Computed values

Compound  Method  Molecular adsorption energy (positive if bound) [eV]  Activation barrier for H transfer [eV]  Dissociative binding energy [eV]  Energy released on dissociation [eV]
CH3SH on a Ge–Ge dimer of Si(100)  CCSD(T) embedded in MP2  0.873  0.283  2.39  1.52
NH$_{3}$ bound to a mixed Si–Ge dimer on the silicon (100) surface  Serenity (CCSD(T)-in-PBE projector embedding)  1.38  0.843  2.56  1.18
AsH$_{3}$ bound to a mixed Ge–Si dimer on the germanium (100) surface at an applied strain of −1%  PySCF (PBE0-D3)  0.636  0.347  2.63  2.00
strained Si(100) (ε = +3%) with CH$_{3}$NH$_{2}$ adsorbed at a Si–Si surface dimer  CCSD(T) embedded in MP2  1.35  0.739  2.54  1.19
AsH3 on a Ge–Ge dimer of Si(100)  Serenity (CCSD(T)-in-PBE projector embedding)  0.743  0.611  2.60  1.86
strained Ge(100) (ε = −3%) with CH$_{3}$SeH adsorbed at a Ge–Ge surface dimer  PySCF (PBE-D3)  0.966  0.0299  2.26  1.30
Ge(100) with SiH$_{3}$AsH$_{2}$ adsorbed at a Ge–Ge surface dimer  CCSD(T) embedded in MP2  0.795  0.519  2.42  1.62
strained Ge(100) (ε = +0.5%) with CF$_{3}$PH$_{2}$ adsorbed at a Ge–Ge surface dimer  PySCF (PBE-D3)  0.729  0.398  1.96  1.23
SiH$_{3}$NH$_{2}$ bound to a mixed Si–Ge dimer on the silicon (100) surface at an applied strain of +1%  PySCF (PBE0-D3)  1.36  0.667  2.52  1.16
CH$_{3}$NH$_{2}$ bound to a mixed Ge–Si dimer on the silicon (100) surface at an applied strain of −3%  CCSD(T) embedded in MP2  1.24  1.00  2.02  0.780
(CH$_{3}$)$_{2}$AsH bound to a mixed Si–Ge dimer on the silicon (100) surface at an applied strain of −2%  Serenity (CCSD(T)-in-PBE projector embedding)  1.44  0.804  2.78  1.33